Q: What does PBEsol give for Na3In2Cl5 in C2/m?
A: The computed energy gap is 2.65 eV.

Task: estimate the PBE result for SrTiO3 in Amm2.
Answer: computed energy gap 1.96 eV
As measured, SrTiO3 (cubic perovskite, Pm-3m) has a band gap of 3.2 eV.

Task: estimate the HSE06 result for ScInGa2O6 in P-3m1.
Answer: computed energy gap 3.89 eV

Task: estimate the PBEsol result for AuGaSTe in Fmmm.
Answer: computed energy gap 0.00 eV